Simulation summary

## monoclinic SnGe2O6 (C2)
PBE results
remark: doubtful: the cell and its end members may not have kept one structure
GeO2–SnO2 mixing energy (R32 endmembers as reference): -4.461 meV per atom